Simulation summary

[r2SCAN on HSE06 geometries] low quartz (O2Si), nearest-neighbor C_O–H_i pair, charge 0, spin 1/2, about C1 symmetry, nucleus: O with 2 Si at 1.60 to 1.62 Å, 2.75 Å from the atom with the most spin: quadrupole coupling eQVzz/h of ¹⁷O = -4.79 MHz, net spin on the atom (in its Voronoi cell) = 0.021 electrons